Computed values

We ran vdW-DF2 on GeCl4 adsorbed on the clean Mo(110) surface (coverage 0.89 per nm², reacted: split into Ge (on Mo) and 4 × Cl (on Mo), 4 Ge-Cl bonds opened) and found that its d_min(Ge_ads-Mo_surf) is 2.58 Å.

When the reaction SiBrI* → SiI* + Br* on Si-terminated C49-TiSi2(021) (axes a < c < b) is calculated with rev-vdW-DF2 (remark: this method missed its lab check; the surface itself rearranges), the forward activation barrier from the adsorbed reactant is 0.23 eV.

When hydrogen-occupied oxygen vacancy (one H) in a-In-Ga-Zn-O, metal atomic ratio In:Ga:Zn = 3:1:1 (charge +1, with H bonded to Zn at 1.68 Å, Zn at 1.82 Å, In at 2.25 Å, and 2.55 Å from the nearest O) is calculated with r2SCAN meta-GGA (remark: a learned potential made the glass; this method's wavenumbers just missed their lab check), the top harmonic frequency among the H vibrations is 1456 cm⁻¹ and the Bader charge of the hydrogen atom is -0.46 e.

We ran r²SCAN+rVV10//rev-vdW-DF2 on CH2C(O)CCO adsorbed on Ir(211) (remark: the same calculation in rev-vdW-DF2 missed its lab check) and found that its ΔE_form with CH4, H2O and H2 gases as the energy reference is 4.92 eV.

When N2 on unpassivated NiSi(010) in Pnma notation (short axis = b) (coverage 0.89 per nm², intact) is calculated with RPBE (remark: not checked against measurements; the thin slab distorts; the surface is metastable, as it has a lower form), the E_slab+ads − E_slab − E_ads,free is -0.15 eV.

We ran rev-vdW-DF2//r²SCAN+rVV10 on BF3 on clean Si0.5Ge0.5(100)-p(2×2) with buckled dimers (coverage 0.82 per nm², intact) (remark: the same calculation in r2SCAN+rVV10 missed its lab check; one random arrangement of the alloy; at best metastable, as a reacted form is lower in r2SCAN+rVV10) and found that its E_slab+ads − E_slab − E_ads,free is -0.25 eV.

When polar Pca2₁ HfO2 with cation-site fractions of 6.25% Al and 6.25% Nb ((001) film at -2% biaxial strain, one quasi-random Hf28Al2Nb2O64 cell, single domain, axis 1 the long one and 3 along the polarization as counted from fluorite) is calculated with DFT-LDA (remark: not checked against measurements), the elastic stiffness coefficient c44 (Voigt notation) is 95 GPa, the elastic stiffness coefficient c55 (Voigt notation) is 99 GPa and the elastic stiffness coefficient c66 (Voigt notation) is 126 GPa.

When gaseous SiH3SiH2F is calculated with ωB97X-D3(BJ), the molecular dipole moment is 1.31 D.

We ran PBE0-D3(BJ)//ωB97X-D3(BJ) on the gas-phase dissociative electron attachment e⁻ + Co(CO)2(NO)(N2) → Co(CO)2(N2) + NO⁻ (remark: not checked against measurements) and found that its thermochemical threshold at 0 K is 1.60 eV.

We ran r2SCAN meta-GGA on Hf0.5Zr0.5O2 (polar orthorhombic Pca2₁) doped with La on 6.25% of the cation sublattice and charge-balanced by vacancies on 1.56% of O sites ((111) film at +1% biaxial strain, one quasi-random Hf15Zr15La2O63 cell, uniform polarization reversal with the polar and spacer layers swapping roles) (remark: not checked against measurements) and found that its polarisation switching barrier is 41.4 meV per formula unit, its reaction energy of polarization switching, E_final − E_initial, without dopant rearrangement is 20.9 meV per formula unit and its spontaneous polarisation along c, taken as half the switched charge is 41.5 μC cm⁻².

When an In atom (neighbours O at 2.04, 2.05, 2.05 and 2.16 Å; nearest metal Zn at 3.21 Å; 2.32 Å from the defect) at an O vacancy (charge +2; the missing O was bonded to 3 In and 1 Ga; nearest metals Ga at 2.1 Å, In at 2.3 Å, In at 2.6 Å, In at 2.6 Å and Ga at 3.3 Å) in amorphous InGaZnO4 of low density (5.53 g/cm³) is calculated with r²SCAN ΔSCF (remark: not checked against measurements; a learned potential made the glass; includes a lasting rearrangement of the glass; without the cell's charged background, about 0.2 eV higher per unit of positive charge), the In 3d core-level binding energy shift relative to the In average in the defect-free film is 0.63 eV.

When the reaction ZnH(OH)(g) + e⁻ → Zn(OH)⁺(g) + H(g) + 2e⁻ is calculated with PBE0-D3(BJ)//ωB97X-D3(BJ) (remark: not checked against measurements), the thermochemical threshold at 0 K is 12.04 eV.

We ran DD-PBE0 on N on O's site in amorphous In-Ga-Zn oxide (In:Ga:Zn = 2:1:3) (at an O site originally bonded to Zn at 1.98 Å, Zn at 2.02 Å, In at 2.07 Å, In at 2.23 Å) (remark: a learned potential made the glass; not checked against measurements, and a related check on crystals missed; a single hole may be bound too weakly; one site in one model) and found that its (+/0) charge transition level below the CBM is 1.28 eV, its (0/−) charge transition level below the CBM is 1.32 eV, its (+/0) charge transition level above the VBM is 1.78 eV and its (0/−) charge transition level above the VBM is 1.74 eV.

When the reaction Hthd → C11H19O2* + H* (by C-H scission; Hthd = 2,2,6,6-tetramethyl-3,5-heptanedione (enol)) on bare Cu(111) (1.48 nm² cell) is calculated with r²SCAN+rVV10, the C–H separation at the saddle point for the bond that breaks is 1.78 Å and the lower limit of the transition-state imaginary frequency is 811 cm⁻¹.

We ran HSE06 hybrid DFT on cation-substituted wurtzite AlN with 25 Mg and 25 Zr atoms per 100 cation sites and the dopants filling neighboring c-plane layers one at a time (stress-free, Al24Mg12Zr12N48 cell, single domain) (remark: not checked against measurements) and found that its piezoelectric constant e33 is 1.56 C/m², its piezoelectric constant e31 is -0.52 C/m², its piezoelectric constant e15 is -0.43 C/m² and its e31,f is -1.31 C/m².

We ran scalar-relativistic Hartree-Fock on the Rh + Ir system (two neutral atoms in free space) (lowest electronic state found, relative to the separate atoms) (remark: not checked against measurements; lacks spin-orbit coupling, which matters here) and found that its interatomic potential energy U(r) at r = 1.8 Å is 6.725 eV, its interatomic potential energy U(r) at r = 2 Å is 2.690 eV and its interatomic potential energy U(r) at r = 2.2 Å is 1.039 eV.

When N substituting for O in a TiN(001)/monoclinic HfO2(010)/TiN(001) stack (10.0 Å from the electrode's outer plane at interface 1, in the monoclinic HfO2, at a site bonded to 3 Hf, 9.4×10¹³ per cm²) is calculated with LAK (remark: one site in one model), the charge state q(EF = EF,electrode) is -1 e, the electrons donated by the defect to the electrode (Bader) is -0.47 and the Bader charge of the N atom is -1.72 e.

We ran HSE06+rVV10 on r²SCAN+rVV10 geometries on one W atom on suspended single-layer 1T-HfSe2 with a closest-spaced pair of V_Se, one per face (where it lands, in a periodic sheet of 46 atoms) and found that its HOMO level, with the atom-side vacuum level as zero is -5.31 eV and its E_LUMO − E_vac (atom side) is -4.59 eV.

When an O vacancy with added F near the interface of amorphous Al2O3 on amorphous InGaZn4O7 (1.9 Å into the amorphous Al2O3 from interface 1) is calculated with HSE06 hybrid DFT (remark: one site in one model; shallow levels aren't counted), the q for E_VBM ≤ EF ≤ E_CBM in a-InGaZn4O7 is 1 e.

When a Ga atom (bonded to 4 O; 3.58 Å from the defect) at an O vacancy holding one H (charge +1; as H on metal; the missing O was bonded to 4 Ga; nearest metals Ga at 1.8 Å, Ga at 2.1 Å, Ga at 2.2 Å, Ga at 2.3 Å and Ga at 3.4 Å) in amorphous-phase Ga2O3 is calculated with HSE06 on r²SCAN geometries (remark: such values missed their lab check; a learned potential made the glass), the ⁷¹Ga quadrupole coupling C_Q (eQV_zz/h) is -20.3 MHz.

We ran ωB97M-V//ωB97X-D3(BJ) on gaseous Zr(SMe)3 (name: tris(methanethiolato)zirconium) (remark: not checked against measurements) and found that its adiabatic electron affinity (AEA) is 0.99 eV.

We ran r²SCAN+rVV10 on a Ga atom (in C2H5Ga; bonded to C, and to 3 Ru of the surface) of reacted GaEt3 (split into C2H5Ga (on Ru) and 2 × C2H5 (on Ru)) on bare Ru(0001) (coverage 0.99 per nm²) (remark: other products may be lower) and found that its Ga-C bond distance is 1.97 Å, its length of the shortest bond from gallium to surface ruthenium is 2.50 Å, its largest Ga(adsorbate)–Ru(surface) bond distance is 2.58 Å and its z − z(top heavy atom of the adsorbate-free surface) is 2.0 Å.

We ran PBE0-D3(BJ)/SMD//B3LYP-D4 on the aqueous cleavage of the Si-H bond of Si(OH)2F-H by water (3 further explicit waters, in pure water, associative path) (remark: this method missed its lab check) and found that its maximum Gibbs energy rise from the reactants or any minimum to a later transition state at 25 °C is 75.7 kJ mol⁻¹ and its log₁₀(k_TST/s⁻¹) per bond (pure H₂O, 25 °C) is -0.5.

When an isolated pair of neutral Si and Sb atoms (lowest electronic state found, head-on collision, by centre-of-mass energy) is calculated with scalar-relativistic LDA (remark: not checked against measurements; the basis may hold a barely bound electron too tightly), the minimum internuclear distance at a collision energy of 3000 eV is 0.3727 Å.

We ran HSE06 hybrid DFT on Zr replacing Ge in Ge4SSe3 (space group No. 2) (an ordered alloy, on the 2i site with 1 S + 2 Se neighbours at a mean 2.53 Å) (remark: a lower state may be missing) and found that its FWHM at room temperature of the luminescence from electron capture by a centre of charge +2 is 0.25 eV.

We ran r2SCAN meta-GGA on a Mo interstitial defect in monoclinic hafnium oxide (remark: this charge state isn't settled) and found that its molybdenum Bader net charge at a total defect charge of +4 is 2.14 e.

We ran harmonic transition-state theory on optB88-vdW//rev-vdW-DF2 on SiH2F* dissociation to SiHF* + H* on Si-terminated IrSi(011) (cell axes ordered b < a < c) (remark: the same calculation in rev-vdW-DF2 missed its lab check on barriers; no saddle, as the path falls straight to the products) and found that its decadic logarithm of the forward rate coefficient in s⁻¹ at 200 °C is 8.9, its decadic logarithm of the forward rate coefficient in s⁻¹ at 300 °C is 9.4, its decadic logarithm of the forward rate coefficient in s⁻¹ at 400 °C is 9.8 and its 300 °C reverse rate constant per site at unit coverages, log10(k/s⁻¹) is 7.1.

We ran r2SCAN meta-GGA on an O atom (bonded to 2 Ga and 1 Zn; 2.37 Å from the defect) at an O vacancy holding one H (charge -1; as H on metal; the missing O was bonded to 3 Ga; nearest metals Ga at 1.3 Å, Ga at 2.0 Å, Ga at 2.4 Å, Ga at 3.0 Å and Ga at 3.5 Å) in amorphous Ga-Zn oxide (Ga:Zn = 5:1) (remark: such values missed their lab check; a learned potential made the glass; metals trap two of the electrons, and in HSE06 such forms are almost never as stable as charge +1) and found that its electric quadrupole coupling constant C_Q of the O-17 nucleus is 4.57 MHz and its η (EFG) is 0.40.

We ran DD-PBE0 on one added water molecule (whole or as two hydroxyls) in amorphous In-Ga-Zn oxide (In:Ga:Zn = 3:1:2) (mean over sites beside voids, Fermi level at the conduction band minimum, against water vapour) (remark: a learned potential made the glass; not checked against measurements, and a related check on crystals missed; without dispersion) and found that its formation energy (charge 0, as two hydroxyls) is -0.99 eV and its formation energy (charge 0, as a whole molecule) is -0.32 eV.

We ran r2SCAN meta-GGA on near-interface V_N, Si3N4 on the polar faces of Al0.25Ga0.75N (5.8 Å into the Al0.25Ga0.75N from interface 2, the N face, (000-1), of Al0.25Ga0.75N against Si3N4, at a site bonded to 2 Al + 2 Ga) (remark: one site in one model; one charge is only metastable; the same calculation in HSE06 missed its lab check) and found that its +1/0 CTL relative to the Al0.25Ga0.75N VBM is 3.03 eV.

We ran HSE06 hybrid DFT on a native O interstitial neighboring a native O interstitial in sapphire (alumina) (charge -1, spin 1/2, about C1 symmetry, nucleus: O with 3 Al at 1.82 to 1.92 Å and 1 O at 1.90 Å, part of the defect, 1.9 Å from the atom with the most spin) (remark: this charge is never the stable one) and found that its Np↑ − Np↓ in the atom's PAW sphere is 0.391 electrons.

We ran LAK with a full core hole on r²SCAN geometries on an O atom (neighbours Ga at 1.89 Å (which has 4 O), Zn at 1.96 Å (4 O), Zn at 2.04 Å (4 O), Zn at 2.09 Å (5 O); 2.46 Å from the defect) at an O vacancy (charge +2; the missing O was bonded to 1 In and 3 Zn; nearest metals Zn at 2.0 Å, Zn at 2.3 Å, In at 2.4 Å, Zn at 2.6 Å and Zn at 3.3 Å) in amorphous In-Ga-Zn oxide (In:Ga:Zn = 1:1:4) (1 eV broadening, energy scale calibrated to ZnO's measured peak) (remark: such values missed their lab check; a learned potential made the glass) and found that its rising-edge energy at 0.25 Mb in the O K-edge absorption spectrum is 532.22 eV, its centroid energy of the O K-edge absorption spectrum between 528 and 548 eV is 538.45 eV, its O K-edge XANES peak energy (peak 1 of 2) is 535.4 eV and its absorption peak position E_peak at the O K edge (peak 2 of 2) is 543.4 eV.